When PtTeSe₄ in C2/m, No. 12 is calculated with hybrid DFT (HSE06), the computed smallest direct gap is 0.74 eV, the computed band gap in the presence of spin-orbit coupling is 0.11 eV and the computed direct band gap with SOC is 0.76 eV. We ran DFT (r2SCAN) on RbSb(SO4)F2 in Pna21 and found that its DOS effective mass md* of the conduction band is 8.4 m_0, its effective density of states in the conduction band at 300 K is 6.1e+20 cm⁻³, its energy separation to the next conduction band is 0.00 eV, its hole eff. mass is 2.8 m_0, its hole DOS effective mass is 3.3 m_0 and its valence band effective density of states Nv at 300 K is 1.5e+20 cm⁻³. When brownmillerite Ca₂FeGaO₅ is calculated with r²SCAN+U, the effective electron mass in the a direction is 13 m_0 and the electron effective mass along the c axis is 24 m_0. When Y₄Mg₃Pd in P4/mmm, No. 123 is calculated with DFT (r2SCAN), the principal EFG component Vzz at the Pd site is -3.94 ×10²¹ V/m², the EFG asymmetry parameter η at the Pd site is 0.00, the magnitude of the Pd quadrupole coupling constant is 62.9 MHz and the highest nuclear quadrupole resonance frequency of palladium is 18.9 MHz. When CsReCl₂F₆ in P2₁/c, No. 14 is calculated with DFT (r2SCAN), the F 2p electron count per atom (filled states) is 5.5 and the centre of gravity of the occupied F 2p states with respect to the top of the valence band is -5.06 eV. When pyrochlore Sc₂Ge₂O₇ is calculated with r²SCAN shifted to the HSE06 gap, the direct absorption edge (α = 10 μm⁻¹) is 6.31 eV, the direct absorption coefficient at 589 nm is 0.00 per μm and the η_max of an ideal 0.5 μm thick solar cell (direct transitions only) is 0.0 %. When MnBO₃ in C2/c, No. 15 is calculated with r²SCAN+U, the elastic stiffness C11 is 277 GPa, the elastic stiffness C12 is 122 GPa, the elastic stiffness C13 is 88.6 GPa, the elastic stiffness C22 is 437 GPa, the elastic stiffness C23 is 103 GPa and the elastic stiffness C33 is 217 GPa. We ran r²SCAN+rVV10 on BeH₂Br₂ in C2/c, No. 15 and found that its principal EFG component Vzz at the Be site is 0.065 ×10²¹ V/m², its EFG asymmetry parameter η at the Be site is 0.00, its magnitude of the Be quadrupole coupling constant is 0.083 MHz, its highest nuclear quadrupole resonance frequency of beryllium is 0.042 MHz, its principal EFG component Vzz at the H site is 3.25 ×10²¹ V/m² and its EFG asymmetry parameter η at the H site is 0.00. When B2 GdAl is calculated with DFT (r2SCAN), the unscreened Drude plasma frequency ħω_p is 3.21 eV, the lowest bulk plasmon energy is 13.45 eV, the αs (opaque sample) is 43 %, the T_vis of a 10 nm film is 17 % and the mean ε2 over 800–2500 nm (interband only, no Drude term) is 24. We ran DFT (r2SCAN) on Ba2SrMg2In2 in R-3m and found that its K0 is 16 GPa. When Hf₃Pt₄Zn₂ in C2/m, No. 12 is calculated with DFT (r2SCAN), the density of states at the Fermi level with spin-orbit coupling is 0.50 per eV per atom and the SOC-corrected cohesive energy is 5.53 eV per atom. We ran DFT (r2SCAN) on Ca₉In₄N in I4/m, No. 87 and found that its Re(ε) at 633 nm is -5.2 and its imaginary part of the dielectric constant at a wavelength of 633 nm is 8.8. We ran r²SCAN+U+rVV10 on Pb₂CuCl₆ in P2₁/c, No. 14 and found that its computed smallest direct gap is 1.46 eV and its computed band gap in the presence of spin-orbit coupling is 1.39 eV. We ran DFT (r2SCAN) on HfZr₂C₂ in C2/c, No. 15 and found that its ε″ (interband, 0.5 eV) is 22, its ε″ (interband, 0.75 eV) is 16, its ε″ (interband, 1 eV) is 15, its ε″ (interband, 1.25 eV) is 15, its ε″ (interband, 1.5 eV) is 14 and its ε″ (interband, 2 eV) is 16. We ran DFT (r2SCAN) on LaScAu₂ in P4/mmm, No. 123 and found that its density of states at the Fermi level with spin-orbit coupling is 0.61 per eV per atom. When Sr₃MnSnO₇ in I4mm, No. 107 is calculated with hybrid DFT (HSE06), the computed bandgap is 1.80 eV.